Simulation summary

amorphous SiO2 film surface with an areal OH density of 4.1/nm², MoO2Br2 adsorbed, 1.45 nm² cell, gas at 10 Pa | transition-state theory on HSE06-D3(BJ)//r2SCAN+rVV10 (remark: not checked against measurements; one patch of a glass that a learned potential made; the slab has a lower form) | log10 θ_mol,eq (fractional, non-reactive) at 250 °C -3.7